Computed values

r2SCAN-D4/SMD//B3LYP-D4 gives the aqueous cleavage of the In-O bond of InCl2(H2O)-OIn(OH)2(H2O) (a cluster model of In2O3) by HF2⁻ (3 further explicit waters, etchant at 1 mol/L, an alternative to the lowest path found, a path on which the metal first binds the new group) (remark: this method missed its lab check; the metal has fewer neighbors than in many solids, so may react far more easily than its film; the metal may hold too few waters; ωB97M-V's barriers on metals are below measured ones; forms with a further bridge, which can be much lower, were left out) a ΔG‡ at 25 °C (maximum rise in G from the reactants or any prior minimum) of 44.6 kJ mol⁻¹.
binary-encounter-Bethe (BEB) theory on G0W0 levels//ωB97X-D3(BJ) gives gaseous GeFBr2 (name: dibromofluorogermyl radical) (remark: not checked against measurements) a kiz (Maxwellian, Te = 2 eV) of 3.1e-16 m³/s, a kiz (Maxwellian, Te = 3 eV) of 2.7e-15 m³/s, a kiz (Maxwellian, Te = 5 eV) of 1.8e-14 m³/s and a kiz (Maxwellian, Te = 10 eV) of 9.1e-14 m³/s.
r2SCAN+rVV10 on rescaled r2SCAN geometries gives sulfur trapped by the aluminum vacancy in NbAl₃ (space group I4/mmm, No. 139) (lowest-energy Al site, S coordinated by 4 Nb and 8 Al, vacancy formation energy included, S from H₂S releasing H₂, Al referenced to the pure element) (remark: not checked against measurements) a heat of solution without zero-point correction of 1.85 eV and an impurity solution energy after r2SCAN zero-point correction of 1.76 eV.
ωB97M-V/C-PCM//B3LYP-D4 predicts that the aqueous oxidation of the Si-P bond of SiH2(OH)-PH2 (a cluster model of phosphorus-doped silicon) by H2O2 with HCl (3 further explicit waters, etchant at 1 mol/L, its parts already together, a second alternative to the lowest path found, multistep oxidation) (remark: this method missed its lab check; probably too high, as this functional overestimates saddles with a long O-O bond) has a ΔG‡ at 25 °C (maximum rise in G from the reactants or any prior minimum) of 98.4 kJ mol⁻¹.
LAK on r2SCAN geometries predicts that an O atom (bonded to 3 In; 3.55 Å from the defect) at an O vacancy (charge +2; the missing O was bonded to 4 In; nearest metals In at 2.2 Å, In at 2.3 Å, In at 2.4 Å, In at 2.8 Å and Zn at 3.2 Å) in In-Zn-O in the amorphous phase (In:Zn at. ratio 1:1) (remark: such values missed their lab check; a learned potential made the glass) has a ¹⁷O quadrupole coupling constant (C_Q) of 4.23 MHz.
HSE06 ΔSCF on r2SCAN+rVV10 geometries predicts that a Cl atom (bonded to Zr; one of 2 alike) of intact adsorbed ZrCl4 on β-Si3N4(10-10) with 4.5 NH2 and 4.5 NH per nm² (coverage 0.76 per nm²) (remark: not checked against measurements) has a Cl 2p3/2 XPS chemical shift referenced to the Cl atom bonded to Zr in the free ZrCl₄ molecule of -3.78 eV.
r²SCAN predicts that an O atom (bonded to 1 In, 1 Ga and 1 Zn; 3.14 Å from the defect) at interstitial H (charge -1; as H on metal; nearest metals In at 1.8 Å, In at 2.2 Å, Ga at 2.7 Å, Zn at 2.8 Å and Ga at 2.9 Å) in a-In–Ga–Zn–O with cation ratio In:Ga:Zn = 2:1:2 (remark: not checked against measurements; a learned potential made the glass; usually not the lowest form at this charge; without the cell's charged background, about 0.2 eV higher per unit of positive charge; with the core hole its sign may differ) has an O 1s BE shift (initial state only) vs. mean O BE of the defect-free film of -0.26 eV and an O 1s BE shift (initial state only, same atom, defective minus pristine) of -0.20 eV.
r²SCAN gives an In atom (bonded to 6 O; 2.62 Å from the defect) at interstitial H (charge -1; as a hydroxyl; nearest metals Zn at 2.4 Å, Zn at 2.4 Å, In at 2.6 Å, In at 2.7 Å and Ga at 3.1 Å) in amorphous In-Ga-Zn oxide (In:Ga:Zn = 5:1:6) (remark: not checked against measurements; a learned potential made the glass; it may ionize in a larger cell; metals trap two of the electrons, and in HSE06 such forms are almost never as stable as charge +1; without the cell's charged background, about 0.2 eV higher per unit of positive charge; with the core hole its sign may differ) an In 1s BE shift (initial state only) vs. mean In BE of the defect-free film of 0.02 eV and an In 1s BE shift (initial state only, same atom, defective minus pristine) of -0.14 eV.
PBEsol on HSE06 geometries predicts that a Mg–Mg defect pair (Mg_Al–Mg_Al) in alpha-Al₂O₃ (charge 0, spin 1, about Ci symmetry, nucleus: O with 3 Al at 1.85 to 1.93 Å and 1 Mg at 2.04 Å, 2.55 Å from the atom with the most spin, mean of 2 alike) has a ¹⁷O Fermi contact term of -1.79 MHz, an anisotropic ¹⁷O hyperfine coupling constant b (A∥ = a + 2b) of -4.99 MHz, a quadrupolar coupling constant χ of oxygen-17 of 3.25 MHz and a spin density integrated over the atom's Voronoi cell of 0.061 electrons.
harmonic transition-state theory on r2SCAN+rVV10//rev-vdW-DF2 gives SiCl₂F* dissociation to SiClF* + Cl* over Si-terminated HfSi(210) (lattice constants b < c < a) (remark: the same calculation in rev-vdW-DF2 missed its lab check on barriers) a log10 kf(200 °C) in s⁻¹ of 11.5, a log10 kf(300 °C) in s⁻¹ of 11.7, a log10 kf(400 °C) in s⁻¹ of 11.9 and a log10 of the reverse reaction rate per site in s⁻¹ at unit coverages and 300 °C of 10.3.
r²SCAN gives a Zn atom (with a share of the trapped electrons; neighbours O at 1.95, 2.15 and 2.17 Å; nearest metal Zn at 2.40 Å; 1.77 Å from the defect) at an O vacancy holding one H (charge -1; as H on metal; the missing O was bonded to 4 Zn; nearest metals Zn at 1.6 Å, Zn at 1.8 Å, Zn at 1.8 Å, Zn at 2.3 Å and Zn at 3.1 Å) in a-In–Ga–Zn–O with cation ratio In:Ga:Zn = 1:3:6 (remark: a learned potential made the glass; metals trap two of the electrons, and in HSE06 such forms are almost never as stable as charge +1) a number of s electrons gained within the atom's sphere on introducing the defect of 0.09.
HISS gives C at the O position in o-HfO₂ (space group Pca2₁, No. 29) (on O bonded to 4 Hf at 2.18 Å on average, magnetization 0 μB per cell at charge +4 and 1 μB per cell at charge +3, not the lowest-energy form at charge +3) (remark: it has rearranged away from the named sites; from an extrapolated curve; such barriers missed their lab check, and real ones can be far lower) a classical electron capture barrier at charge +4 from the configuration coordinate diagram of 0.08 eV.
optB88-vdW//rev-vdW-DF2 gives the elementary step AlFI* + * → AlF* + I* on NiAl(100) with Al termination (remark: this method puts whole depositions too far uphill) a ΔE_rxn (species adsorbed separately) of -0.62 eV.
transition-state theory on r2SCAN+rVV10 with PBEsol's prefactor gives a single Zn atom adsorbed at the B step edge (triangular microfacet) of Ti(0001) (remark: this method missed its lab check on barriers) a single-path hop rate of a step-attached adatom along the step foot at 25 °C of 260000 s⁻¹, a single-path hop rate of a step-attached adatom along the step foot at 100 °C of 6.4e+06 s⁻¹, a single-path hop rate of a step-attached adatom along the step foot at 250 °C of 2.4e+08 s⁻¹ and a single-path hop rate of a step-attached adatom along the step foot at 400 °C of 1.8e+09 s⁻¹.
r2SCAN+rVV10 predicts that the reaction Cl* + AlMe2* → AlMe2Cl (ligand's removal by a reducing agent's fragment; following AlMe2Cl → AlMe2* + Cl*; the grafted Al is bonded to two Al of the surface) on clean (111) surface of Al (1.10 nm² simulation cell) (remark: not checked against measurements; no saddle was found) has a ΔE‡ (from the start of the path) of 0.00 eV and an effective energy barrier including the desorption step (largest climb from any state to any later state) of 0.92 eV.
DD-PBE0 on HSE06 geometries gives Br on O's site in β-Ga2O3 (space group C2/m) (charge +2, spin 1/2, on the O site with 3 Ga at a mean 1.91 Å, about C1 symmetry) (remark: this charge is never the stable one) a total spin-up minus spin-down population of the Br atoms of 0.24 electrons, a total spin-up minus spin-down population of the Ga atoms of 0.00 electrons and a total spin-up minus spin-down population of the O atoms of 0.76 electrons.